magnesium-doped Hf0.5Zr0.5O2, monoclinic P21/c polymorph, 6.25% cation-site substitution, 3.12% of O sites vacant as compensation, clamped to the polar phase's (001) plane at +2% biaxial strain, in its own lowest orientation, one quasi-random Hf15Zr15Mg2O62 cell by r2SCAN+rVV10 -> mean Bader charge of Mg 1.77 e, mean Bader charge of Hf 2.72 e, mean Bader charge of Zr 2.68 e, mean Bader charge of O -1.36 e
reaction Ru(C6H6)(chd)* + O* → Ru(cyclo[CH2CHCHCHCHCH])(C6H6)* + OH* on Ru(0001) precovered with 7.5 O per nm², 1.59 nm² cell, chd: 1,3-cyclohexadiene by harmonic transition-state theory on rev-vdW-DF2 (remark: this method missed its lab check on clean surfaces' barriers; may be too fast, as any rise to the separated fragments isn't counted) -> log10 of the forward rate constant in s⁻¹ (200 °C, per site at unit coverages) -1.1, log10 of the forward rate constant in s⁻¹ (300 °C, per site at unit coverages) 1.4, log10 of the forward rate constant in s⁻¹ (400 °C, per site at unit coverages) 3.2
CuAu-I ordered In0.5Ga0.5As (#115), copper at the gallium position, an ordered alloy, in its lowest form at each charge by r2SCAN (remark: one charge would lose its carrier to a band; not checked against measurements) -> transition level above valence band (-1/-2) 0.38 eV, pressure coefficient of the transition level's height above the valence band (-1/-2) 7 meV/GPa, pressure coefficient of the transition level's depth below the conduction band (-1/-2) 89 meV/GPa
gaseous SiCl(OMe), name: chloro(methoxo)silicon by r2SCAN-D4//ωB97X-D3(BJ) (remark: not checked against measurements) -> vertical ionization energy 9.48 eV, adiabatic ionization energy 8.84 eV, adiabatic electron affinity 0.60 eV, anion vertical detachment energy 1.05 eV
reaction BHCl⁺(g) → BH⁺(g) + Cl(g) by ωB97M-V//ωB97X-D3(BJ) (remark: not checked against measurements) -> dissociation energy at 0 K 6.71 eV
ZnTe (F-43m), interstitial W by r2SCAN+rVV10 -> Bader charge of the W atom (defect charge +3) 0.84 e, Bader charge of the W atom (defect charge +2) 0.66 e, Bader charge of the W atom (defect charge +1) 0.49 e, Bader charge of the W atom (defect charge 0) 0.32 e
clean (010)-oriented NiSi surface (Pnma convention, b shorter than a and c), F atom (bonded to Si of the surface; one of 3 alike) of reacted ClF3 (split into Cl (on Si) and 3 × F (on Si)), coverage 0.89 per nm² by r2SCAN ΔSCF on r2SCAN+rVV10 geometries (remark: not checked against measurements; the thin slab distorts; the surface is metastable, as it has a lower form; other products may be lower) -> core-level F 1s binding-energy shift (relative to F bonded to Cl in gaseous ClF3, the mean over its unlike such atoms, after adding the adsorbate-free surface's work function) -3.61 eV, initial-state part of the F 1s shift (relative to F bonded to Cl in gaseous ClF3, the mean over its unlike such atoms, after adding the adsorbate-free surface's work function) -1.57 eV, final-state (screening) part of the F 1s shift (relative to F bonded to Cl in gaseous ClF3, the mean over its unlike such atoms, after adding the adsorbate-free surface's work function) -2.04 eV
2H-molybdenum(IV) sulfide, phosphorus–vacancy complex (P_{S}–v_{S}), 2H polytype, at the measured lattice, charge -1 by r2SCAN (remark: such values missed their lab check, which had only other elements) -> initial-state S 2p binding-energy shift from the perfect crystal (one atom 5.3 Å from the defect's centre) -0.45 eV
a-InGaZnO (In:Ga:Zn = 1:1:2), Ga atom (bonded to 4 O at 1.82 to 1.90 Å), defect-free, quenched sample 2 by r2SCAN (remark: such values missed their lab check; a learned potential made the glass) -> quadrupole coupling C_Q of ⁷¹Ga 22.9 MHz, field-gradient asymmetry η 0.34
Cu (111), bare, reaction [C6H5S]* + Ru(EtCp)2 → EtCp* + [C6H5S]Ru(EtCp) (Ru(EtCp)2 = bis(ethylcyclopentadienyl)ruthenium) at a full inhibitor layer of benzenethiol (bound by PhSH → C6H5S* + ½ H2; 5.4 per nm²), 1.48 nm² cell, gas at 10 Pa by transition-state theory on r2SCAN+rVV10 (remark: not checked against measurements; a surface atom is drawn up, over an unknown barrier; an inhibitor lifts off the surface, over an unknown barrier; an unconfirmed saddle; with estimated vibrations) -> log10 of the prefactor of the reaction from the adsorbed state in s⁻¹ (250 °C) 13.9, log10 of the rate constant of the reaction from the adsorbed state in s⁻¹ (250 °C) -17.6
pair of neutral K and In atoms in vacuum, lowest electronic state found, the interaction energy over the bare nuclei's repulsion by scalar-relativistic r2SCAN (remark: not checked against measurements) -> screening function (0.25 Å apart) 0.181, screening function (0.3 Å apart) 0.144, screening function (0.35 Å apart) 0.114, screening function (0.4 Å apart) 0.0912, screening function (0.45 Å apart) 0.0745, screening function (0.5 Å apart) 0.0617
c-Ge (Fd-3m) at a substitutional Te doping level of 6.8×10²⁰ cm⁻³ (atomic fraction 1.56%), periodic array of neutral dopants, at the undoped r2SCAN lattice, no spin-orbit coupling, conduction band edge taken at L by LAK on r2SCAN geometries (remark: the same calculation in HSE06 missed its lab check; the sampled k-points may miss some valleys) -> rise of the absorption edge (undoped host with as many electrons in jellium) 0.472 eV, optical effective mass (undoped host with as many electrons in jellium) 0.214 m_e, unscreened plasma energy (undoped host with as many electrons in jellium) 2.97 eV
the reactant complex of the gas-phase oxidative addition Ir(acac)(CO) + SiH2Cl2 → IrH(SiHCl2)(acac)(CO), singlet; acac: acetylacetonate by ωB97X-D3(BJ) -> entropy at 298 K and 1 bar relative to the separated reactants -169.9 J/(mol K), Ir-Cl distance (additional bond between the two reactants) 2.37 Å, Ir-Cl Mayer bond order (additional bond between the two reactants) 0.44, total Hirshfeld charge on the first reactant's atoms -0.19 e
B2H6 on the hydroxylated (001) facet of anatase-phase TiO2 carrying 4.7 terminal OH groups per nm², coverage 0.78 per nm², intact by r2SCAN+rVV10 (remark: the real surface's reconstruction is left out) -> net Bader charge on the adsorbate 0.01 e, vacuum level shift on adsorption -0.11 eV
the reaction CH3NCH* → CH3NC* + H* on Ru/Si-terminated CsCl-type RuSi(110) by harmonic transition-state theory on optB88-vdW//rev-vdW-DF2 (remark: the same calculation in rev-vdW-DF2 missed its lab check on barriers) -> log10 of the forward rate constant in s⁻¹ (200 °C) 2.9, log10 of the forward rate constant in s⁻¹ (300 °C) 4.7, log10 of the forward rate constant in s⁻¹ (400 °C) 5.9, log10 of the backward rate constant in s⁻¹ (300 °C, per site at unit coverages) 3.0
Al(iPr-amd)Cl2(ads) on CoAl(110) (Al/Co surface plane), iPr-amd: N,N'-diisopropylacetamidinate by detailed balance with unit sticking on rev-vdW-DF2 (remark: this method missed its lab check on binding energies; the program warned about an electronic state) -> log10 of the desorption rate constant in s⁻¹ (200 °C) 3.5, log10 of the desorption rate constant in s⁻¹ (300 °C) 6.5, log10 of the desorption rate constant in s⁻¹ (400 °C) 8.5
beta-gallia, indium at the gallium position, in its lowest form at each charge by HSE06 (remark: not checked against measurements) -> relaxation volume (charge 0) 8.5 Å³, slope of the formation energy with tensile biaxial strain in the (001) plane (charge 0) -148 meV/%, slope of the formation energy with tensile strain under uniaxial stress along [100] (charge 0) -32 meV/%
amorphous InGaZnO4 with a low mass density of 5.24 g cm⁻³, O atom (bonded to 1 In and 2 Ga; to 1 In, 2 Ga and 1 Zn without the defect; 3.62 Å from the defect) at an O vacancy holding one H (charge +1; as H on metal; the missing O was bonded to 2 In and 2 Zn; nearest metals Zn at 1.7 Å, In at 2.3 Å, Zn at 2.4 Å, In at 2.8 Å and Zn at 4.3 Å) by r2SCAN (remark: not checked against measurements; a learned potential made the glass; includes a lasting rearrangement of the glass; without the cell's charged background, about 0.2 eV higher per unit of positive charge; with the core hole its sign may differ) -> initial-state O 1s binding-energy shift (relative to its element's mean in the defect-free film) 0.18 eV, initial-state O 1s binding-energy shift (relative to the same atom without the defect) -0.58 eV
a free-standing (001) film of 6 cation layers cut from polar orthorhombic (Pca21) HfO2, polar axis c, 1×2 cell, with 3 × (OH⁻ added on the positive face and H⁺ added on the negative face) per 52 Å² cell by r2SCAN+rVV10 (remark: not checked against measurements; includes the effect of the field from its faces' net charge) -> excess stress per face along the cell's 5.01 Å edge (positive if tensile) 1.53 N/m, excess stress per face perpendicular to the cell's 5.01 Å edge (positive if tensile) 0.89 N/m, magnitude of the shear excess stress per face along the cell's 5.01 Å edge 1.59 N/m
added Bi atom in a-Ta36Si14N50, relaxed from the largest voids, mean over sites by RPBE on r2SCAN geometries (remark: the same calculation in r2SCAN missed its lab check; a learned potential made the glass; some hops end in hardly any well; the glass settled further at some sites; other atoms move most in some hops; single hops understate the barrier to diffusion) -> barrier of the easiest single hop 2.07 eV, solution energy at the easiest hop's saddle (against bulk Bi) 4.53 eV
β-Si3N4(0001) with 6.0 NH2 and 6.0 NH per nm², band of the C-H stretch of CH bonded to two C and Hf (8 modes per cell) at the reacting site after the step N-H* + Hf(MeCp)2Me(OMe) → N-Hf(MeCp)2(OMe)* + CH4, 1.5 nm² cell by r2SCAN+rVV10 (remark: the product may have lower forms) -> mean length of the stretching bonds 1.081 Å, Cartesian force constant between the bond's two atoms (along the bond) 33.4 eV/Å²
wurtzite zinc(II) oxide, vacancy–vacancy complex (v_{O}–v_{O}), net spin 1 μB at charge +3 and 0 μB at charge +2 by DD-r2SCAN (remark: one charge is never the lowest (negative U); the pair isn't bound at some charges; such values missed their lab check) -> relaxation energy (charge +3, from the geometry of charge +2) 1.12 eV, Huang Rhys factor (charge +3, from the geometry of charge +2) 74, effective phonon energy (charge +3, along the +3/+2 configuration coordinate) 13 meV, relaxation energy (charge +2, from the geometry of charge +3) 1.12 eV, Huang Rhys factor (charge +2, from the geometry of charge +3) 53, effective phonon energy (charge +2, along the +3/+2 configuration coordinate) 18 meV
alpha-quartz SiO2 (P3221), Sb on Si's site, charge 0, spin 1/2, about C1 symmetry, nucleus: O with 2 Si at 1.62 to 1.63 Å, 3.32 Å from the atom with the most spin by r2SCAN on HSE06 geometries (remark: in a test radical the isotropic part was over 25% off the all-electron value) -> isotropic ¹⁷O hyperfine coupling a -13.1 MHz, axial ¹⁷O hyperfine coupling b (A∥ = a + 2b) -1.75 MHz
gaseous Mo(PF3)⁺, sextet, cation of: (trifluorophosphine)molybdenum by ωB97X-D3(BJ) -> Mo-P distance 2.513 Å
OH-terminated amorphous Al2O3 (7.2 OH nm⁻²), imidazole adsorbed, 1.11 nm² cell by transition-state theory on rev-vdW-DF2//r2SCAN+rVV10 (remark: not checked against measurements; one patch of a glass that a learned potential made; the slab has a lower form) -> Arrhenius activation energy of molecular desorption (250 °C) 1.32 eV, log10 of the rate constant of molecular desorption in s⁻¹ (150 °C) 1.5, log10 of the rate constant of molecular desorption in s⁻¹ (250 °C) 4.5, log10 of the rate constant of molecular desorption in s⁻¹ (350 °C) 6.6, log10 of the rate constant of molecular desorption in s⁻¹ (450 °C) 8.0
reaction Rh(CH2CHCH2)3* + H* → Rh(CH2CHCH2)2* + CH3CHCH2* on the Rh(111) surface by harmonic transition-state theory on RPBE//rev-vdW-DF2 (remark: only an estimate, as no saddle converged) -> log10 of the forward rate constant in s⁻¹ (200 °C, per site at unit coverages) 9.0, log10 of the forward rate constant in s⁻¹ (300 °C, per site at unit coverages) 9.6, log10 of the forward rate constant in s⁻¹ (400 °C, per site at unit coverages) 10.1, log10 of the backward rate constant in s⁻¹ (300 °C, per site at unit coverages) -3.2
F-terminated Si(100)-(2×1) (one F per dimer atom), etch step (*Si)2(*SiF)Si• + XeF2(g) → (*Si)2(*SiF)SiF + XeF(g) (the dangling bond taking F from XeF2), 1.18 nm² cell by HSE06-D3(BJ)//r2SCAN+rVV10 (remark: not checked against measurements) -> adsorption energy before reaction (negative if bound) -0.55 eV, reaction energy (from the separated reactants to the separated products) -3.17 eV, reaction energy (from the separated reactants to the adsorbed products, before desorption) -3.34 eV, desorption energy of the gaseous product 0.16 eV
one H2S molecule on free-standing graphene with a six-atom hole (one ring) whose 6 rim atoms are replaced by O, in its physisorption well by r2SCAN+rVV10 -> largest displacement of an atom of the sheet 0.02 Å, net spin moment 0.00 μB
calcium-doped ZrO2, monoclinic P21/c polymorph, 3.12% cation-site substitution, 1.56% of O sites vacant as compensation, clamped to the polar phase's (111) plane at +2% biaxial strain, in its own lowest orientation, one quasi-random Zr31CaO63 cell by r2SCAN+rVV10 -> mean Born effective charge of Ca 2.60 e, mean Born effective charge of Zr 5.29 e, mean Born effective charge of O -2.64 e
bixbyite indium sesquioxide (#206), lithium diffusing interstitially, path: the lowest for long-range travel, charge +1 by r2SCAN (remark: not checked against measurements) -> migration barrier 0.46 eV, migration volume (positive if pressure raises the barrier) -0.5 Å³, slope of the migration barrier with tensile biaxial strain in the (001) plane (minimum over orientations) -3 meV/%, slope of the migration barrier with tensile biaxial strain in the (001) plane (maximum over orientations) 13 meV/%, slope of the migration barrier with tensile strain under uniaxial stress along [110] (minimum over orientations) -34 meV/%, slope of the migration barrier with tensile strain under uniaxial stress along [110] (maximum over orientations) 42 meV/%
L12 Al3Zr(111) with 16.4 O atoms per nm², deposited at random and annealed, mean of 2 samples, 116 Å² surface cell by LAK + Boltzmann transport (remark: the same calculation in r2SCAN missed its lab check on pure metals; a wider cell would probably scatter more) -> diffuseness 1 - p of electron scattering (share of drift momentum lost, 0 if specular) 0.621, added resistivity times thickness per surface of a thick film 10.93 μΩ cm nm
gas-phase reaction Te(SiMe3)2 + HF → Te(SiMe3)F + SiHMe3 by ωB97M(2)//PBE0-D3(BJ) (remark: not checked against measurements) -> reaction enthalpy at 298 K 124.6 kJ/mol